chlorinated monoclinic HfO2(-111), with 9.2 Cl per nm², reaction Hf* + 4 Cl* + Hacac(g) → Hf vacancy + HfCl3(acac)(g) + HCl(g) at a top Hf atom (originally bonded to 4 O and 3 Cl), 1.31 nm² cell; r²SCAN+rVV10 (remark: this method missed its lab check on which materials etch; includes the strain of a crowded layer; may include a rearrangement of the surface); overall reaction energy per atom removed: 1.07 eV
GaF3(01-12) plus one GaF3 unit, reaction Ga* + 3 F* + 2 Hhfac(g) → GaF(hfac)2(g) + 2 HF(g) at the added Ga atom (originally bonded to 6 F), cell area 2.01 nm²; ωB97M-V//r²SCAN+rVV10 (remark: r2SCAN+rVV10 missed its lab check on which materials etch); overall reaction energy per atom removed: 1.73 eV
bulk solid AlF3 (space group R-3c), etch reaction AlF3(s) + CH3SH(g) → AlF2(SCH3)(g) + HF(g); rev-vdW-DF2//r²SCAN+rVV10 (remark: only r2SCAN+rVV10 has a lab check's verdict); overall reaction energy per atom removed: 3.53 eV
bulk solid LiF (space group Fm-3m), etch reaction LiF(s) + CH3OH(g) → Li(OCH3)(g) + HF(g); ωB97M-V//r²SCAN+rVV10 (remark: only r2SCAN+rVV10 has a lab check's verdict); overall reaction energy per atom removed: 3.66 eV